First-principles data

Compound & Symmetry & System & Theory & Result \\
\hline
NiGaP & F-43m & - & HSEsol & density of electronic states g(E) within roughly 0.2 eV on either side of the Fermi level 0.213 states/eV per atom; avg. Fermi velocity vF 7.914 10⁵ m/s \\
TaNb3Mo4 & Pmmm & +1.6% uniaxial deformation along [010] & SCAN+rVV10 & density of electronic states g(E) within roughly 0.2 eV on either side of the Fermi level 0.589 states/eV per atom; energy relative to the unstrained structure 2.732 meV/atom; uniaxial stress (+ tensile, − compressive) 3.165 GPa \\